Calculated properties

With r2SCAN+rVV10, we obtain for InGaAsP (R3m) (at 600 K) a lattice thermal conductivity κ$_{L}$ in the a direction of 9.5 W/m-K, a LTC along the b-axis of 9.5 W/m-K and a κ$_{ph}$ ∥ c of 8.6 W/m-K. With r2SCAN+SOC, we obtain for Bi$_{2}$AsS$_{2}$ (C2/m, no. 12) (remark: The undoped crystal's own electrons and holes change the coefficient by 10 μV/K or more up to 10¹⁹ per cm³ at 300 K, up to 10¹⁹ at 600 K and up to 10²⁰ at 900 K, and the second set's often at heavier doping and lower temperature too. Those values, of which some even have their sign reversed, hang on the gap, and on giving electrons and holes the same relaxation time. r2SCAN usually makes a gap too narrow. HSE06 gives these bands a gap of 0.12 eV) a S (undoped, 300 K) of -27 μV/K, a S (undoped, 600 K) of -34 μV/K and a S (undoped, 900 K) of -47 μV/K. With DFT-r2SCAN, we obtain for Sm3Si6N11 (P4bm) (remark: signs depend on the cell's orientation) an ionic part of the EO coefficient r$_{13}$ of -1.32 pm/V, an ionic part of the EO coefficient r$_{33}$ of -1.62 pm/V and an ionic part of the EO coefficient r$_{51}$ of -0.01 pm/V. Calculations on Y3IrPt2Sn3 (P-62m) with DFT-r2SCAN yield a phonon energy at which the cumulative resistivity at 77 K reaches 50% of its total of 13 meV. Calculations on CuAlCl4 (P-42c) with DFT-r2SCAN yield a strongest IR peak position of 473 cm-1, an integrated intensity of the strongest infrared absorption band of 508 km/mol, an infrared intensity sum of 1084 km/mol and a wavenumber of the highest-lying longitudinal polar phonon of 511 cm-1. With DFT-r2SCAN, we obtain for tetragonal AgInS$_{2}$ a mean phonon frequency ⟨ω⟩ for Ag atoms of 66 cm-1, a mean phonon frequency ⟨ω⟩ for In atoms of 123 cm-1 and a mean phonon frequency ⟨ω⟩ for S atoms of 247 cm-1. Calculations on ZrSiO4 (I41/amd) with DFT-r2SCAN yield a percentage lattice strain Δa/a at 1% volume dilatation of 0.40 and a percent change in lattice parameter c per 1% change in volume of 0.21. Calculations on Sr$_{3}$P$_{2}$ (I$\bar{4}$2d, no. 122) (at 300 K) with r2SCAN+rVV10 yield a κ$_{lat}$ of 1.4 W/m-K, an isotope-pure lattice thermal conductivity (LTC) of 1.4 W/m-K, a lattice thermal conductivity κ$_{L}$ for 100 nm grains of 1.0 W/m-K, a lattice thermal diffusivity of 1.0 mm²/s, a C$_{V}$ of 1.31 MJ/(m³ K) and a heat-capacity-weighted anharmonic phonon linewidth as a percentage of frequency of 2.7. With DFT-r2SCAN, we obtain for Gd$_{2}$Ti$_{2}$O$_{7}$ (Fd$\bar{3}$m, no. 227) an average second-order on-site IFC of Gd atoms of 198 N/m, an average second-order on-site IFC of Ti atoms of 274 N/m and an average second-order on-site IFC of O atoms of 187 N/m. Calculations on Sr$_{4}$Al$_{6}$O$_{12}$Se (I$\bar{4}$3m, no. 217) with DFT-r2SCAN yield a F$_{vib}$(50 K) of 74 meV per atom, a F$_{vib}$(100 K) of 72 meV per atom, a F$_{vib}$(200 K) of 61 meV per atom, a F$_{vib}$(298 K) of 43 meV per atom, a F$_{vib}$(600 K) of -47 meV per atom and a F$_{vib}$(1000 K) of -219 meV per atom. With HSE06+SOC, we obtain for electron carriers in BaMo$_{2}$O$_{5}$(SeO$_{3}$)$_{2}$ (Cmc2$_{1}$, no. 36) a peak thermoelectric power factor per relaxation time at room temperature of 5.3 ×10¹⁰ W/(m K² s), a peak thermoelectric power factor per relaxation time at 600 K of 6.3 ×10¹⁰ W/(m K² s) and a peak thermoelectric power factor per relaxation time at 900 K of 5.5 ×10¹⁰ W/(m K² s). With DFT-r2SCAN, we obtain for apatite-type Cd$_{5}$(PO$_{4}$)$_{3}$Cl (remark: has imaginary modes) a most negative phonon frequency of -14 cm-1 and a phonon cutoff frequency of 1128 cm-1. Calculations on CuMnIn$_{4}$S$_{8}$ (R3m, no. 160) with DFT-r2SCAN yield a F$_{vib}$(50 K) of 35 meV per atom, a F$_{vib}$(100 K) of 31 meV per atom, a F$_{vib}$(200 K) of 13 meV per atom, a F$_{vib}$(298 K) of -15 meV per atom, a F$_{vib}$(600 K) of -143 meV per atom and a F$_{vib}$(1000 K) of -372 meV per atom. With DFT-r2SCAN, we obtain for perovskite KCuF3 (I4/mcm) an rms vibrational amplitude of potassium along a single axis at T = 0 K of 0.061 Å, an rms vibrational amplitude of copper along a single axis at T = 0 K of 0.041 Å and an rms vibrational amplitude of fluorine along a single axis at T = 0 K of 0.069 Å. With r2SCAN+rVV10, we obtain for In$_{2}$Se$_{2}$S (C2/m, no. 12) a calculated smallest valence-to-conduction band separation at the same k-point of 1.72 eV. With DFT-r2SCAN, we obtain for corundum-type Mg$_{4}$Nb$_{2}$O$_{9}$ a hole polaron binding energy (Fröhlich model) of 338 meV and an electron Fröhlich polaron binding energy of 260 meV.